First-principles data

[rev-vdW-DF2] pristine (0001) facet of Re, ordered monolayer of the amine C6H7N (R-NH2 → RNH2*, R = phenyl) (remark: not checked against measurements; a small difference, which magnifies errors; at one density or more, not every molecule is bonded to the surface; at one density or more, a ring has leant over, and binds through its carbons): reaction energy ΔEr per molecule inserted into the monolayer (from 3.81 to 4.36 molecules/nm², negative if downhill) = 0.9 eV
[rev-vdW-DF2] theta-TaN(0001) terminated by Ta, ordered monolayer of the carboxylic acid C5H10O2 (R-COOH → RCOO* + ½ H2, R = butyl) (remark: not checked against measurements; the uncoated surface has a lower, rebuilt form; a small difference, which magnifies errors; at one density or more, a carboxylate has bent over, and binds through its carbon too): reaction energy ΔEr per molecule inserted into the monolayer (from 3.84 to 4.48 molecules/nm², negative if downhill) = -2.2 eV, reaction energy ΔEr per molecule inserted into the monolayer (from 4.48 to 5.38 molecules/nm², negative if downhill) = -1.4 eV
[optB88-vdW on rev-vdW-DF2 geometries] bare NiAl(110) surface, ordered monolayer of the carboxylic acid C12H24O2 (R-COOH → RCOO* + ½ H2, R = undecyl) (remark: not checked against measurements; a small difference, which magnifies errors): reaction energy ΔEr per molecule inserted into the monolayer (from 3.46 to 4.33 molecules/nm², negative if downhill) = -3.4 eV
[BEEF-vdW on rev-vdW-DF2 geometries] bare Ru(0001), ordered monolayer of the carboxylic acid C7HF5O2 (R-COOH → RCOO* + ½ H2, R = pentafluorophenyl) (remark: not checked against measurements; a small difference, which magnifies errors): reaction energy ΔEr per molecule inserted into the monolayer (from 2.65 to 3.17 molecules/nm², negative if downhill) = -2.1 eV, reaction energy ΔEr per molecule inserted into the monolayer (from 3.17 to 3.97 molecules/nm², negative if downhill) = -1.9 eV
[r2SCAN+rVV10 on rev-vdW-DF2 geometries] bare AlN(10-10) surface, ordered monolayer of the phosphonic acid C12H27O3P (R-PO(OH)2 → RPO3H* + H*, R = dodecyl, H* on a surface anion) (remark: not checked against measurements; a small difference, which magnifies errors; at one density or more, protons moved, so the layer isn't quite the equation's product; at one density or more, the molecules pull a cation off the surface, and may etch it): reaction energy ΔEr per molecule inserted into the monolayer (from 3.24 to 4.32 molecules/nm², negative if downhill) = -4.2 eV
[optB88-vdW on rev-vdW-DF2 geometries] bare RuO2(110), ordered monolayer of the carboxylic acid C13H26O2 (R-COOH → RCOO* + H*, R = dodecyl, H* on a surface anion) (remark: not checked against measurements; r2SCAN+rVV10's magnetism here may be an artefact; a small difference, which magnifies errors; at one density or more, without spin, though the layer may be magnetic): reaction energy ΔEr per molecule inserted into the monolayer (from 2.55 to 3.40 molecules/nm², negative if downhill) = -2.8 eV
[BEEF-vdW on rev-vdW-DF2 geometries] ZrO2(-111) (monoclinic, clean surface), ordered monolayer of the carboxylic acid C13H10O2 (R-COOH → RCOO* + H*, R = biphenyl-4-yl, H* on a surface anion) (remark: not checked against measurements; a small difference, which magnifies errors): reaction energy ΔEr per molecule inserted into the monolayer (from 2.25 to 4.51 molecules/nm², negative if downhill) = -1.6 eV
[optB88-vdW on rev-vdW-DF2 geometries] pristine (0001) facet of Co, ordered monolayer of the carboxylic acid C13H23F3O2 (R-COOH → RCOO* + ½ H2, R = 12,12,12-trifluorododecyl) (remark: not checked against measurements; a small difference, which magnifies errors): reaction energy ΔEr per molecule inserted into the monolayer (from 3.17 to 3.81 molecules/nm², negative if downhill) = -2.5 eV, reaction energy ΔEr per molecule inserted into the monolayer (from 3.81 to 4.76 molecules/nm², negative if downhill) = -2.7 eV
[r2SCAN+rVV10 on rev-vdW-DF2 geometries] bare MgO(100) surface, ordered monolayer of the thiol C12H26S (R-SH → RS* + H*, R = dodecyl, H* on a surface anion) (remark: not checked against measurements; a small difference, which magnifies errors; at one density or more, protons moved, so the layer isn't quite the equation's product): reaction energy ΔEr per molecule inserted into the monolayer (from 3.25 to 3.79 molecules/nm², negative if downhill) = -0.7 eV, reaction energy ΔEr per molecule inserted into the monolayer (from 3.79 to 4.55 molecules/nm², negative if downhill) = -2.2 eV
[BEEF-vdW on rev-vdW-DF2 geometries] bare rutile TiO2(110), ordered monolayer of the thiol C12H10S (R-SH → RS* + H*, R = biphenyl-4-yl, H* on a surface anion) (remark: not checked against measurements; sensitive to the slab's thickness; a small difference, which magnifies errors; at one density or more, not every molecule is bonded to the surface; at one density or more, protons moved, so the layer isn't quite the equation's product): reaction energy ΔEr per molecule inserted into the monolayer (from 3.49 to 5.23 molecules/nm², negative if downhill) = 0.2 eV
[r2SCAN+rVV10 on rev-vdW-DF2 geometries] bare Ag(111), ordered monolayer of C6H6O (R-OH → RO* + ½ H2, R = phenyl) (remark: not checked against measurements; a small difference, which magnifies errors): reaction energy ΔEr per molecule inserted into the monolayer (from 3.47 to 3.97 molecules/nm², negative if downhill) = -0.5 eV, reaction energy ΔEr per molecule inserted into the monolayer (from 3.97 to 4.63 molecules/nm², negative if downhill) = -0.4 eV
[rev-vdW-DF2] bare GaN(10-10) surface, ordered monolayer of the carboxylic acid C7H5F9O2 (R-COOH → RCOO* + H*, R = 1H,1H,2H,2H-perfluorohexyl, H* on a surface anion) (remark: not checked against measurements; a small difference, which magnifies errors): reaction energy ΔEr per molecule inserted into the monolayer (from 2.03 to 2.43 molecules/nm², negative if downhill) = -3.5 eV, reaction energy ΔEr per molecule inserted into the monolayer (from 2.43 to 3.04 molecules/nm², negative if downhill) = -4.2 eV
[optB88-vdW on rev-vdW-DF2 geometries] bare w-ZnO(10-10), ordered monolayer of the carboxylic acid C9H18O2 (R-COOH → RCOO* + H*, R = octyl, H* on a surface anion) (remark: not checked against measurements; a small difference, which magnifies errors): reaction energy ΔEr per molecule inserted into the monolayer (from 2.98 to 3.98 molecules/nm², negative if downhill) = -2.2 eV, reaction energy ΔEr per molecule inserted into the monolayer (from 3.98 to 4.47 molecules/nm², negative if downhill) = -2.2 eV
[rev-vdW-DF2] pristine (001) surface of β-Mo2N, ordered monolayer of the carboxylic acid C9H18O2 (R-COOH → RCOO* + ½ H2, R = octyl) (remark: not checked against measurements; r2SCAN+rVV10's magnetism here may be an artefact; the uncoated surface has a lower, rebuilt form; a small difference, which magnifies errors): reaction energy ΔEr per molecule inserted into the monolayer (from 3.69 to 5.54 molecules/nm², negative if downhill) = -3.2 eV
[BEEF-vdW on rev-vdW-DF2 geometries] bare α-Al2O3(1-102), ordered monolayer of the alcohol C4H10O (R-OH → RO* + H*, R = butyl, H* on a surface anion) (remark: not checked against measurements; a small difference, which magnifies errors; at one density or more, protons moved, so the layer isn't quite the equation's product): reaction energy ΔEr per molecule inserted into the monolayer (from 2.74 to 4.11 molecules/nm², negative if downhill) = -1.8 eV
[BEEF-vdW on rev-vdW-DF2 geometries] bare tetragonal SrTiO3(001), TiO2-ended, ordered monolayer of the amine C18H39N (R-NH2 → RNH2*, R = octadecyl) (remark: not checked against measurements; a small difference, which magnifies errors): reaction energy ΔEr per molecule inserted into the monolayer (from 3.30 to 4.95 molecules/nm², negative if downhill) = -1.3 eV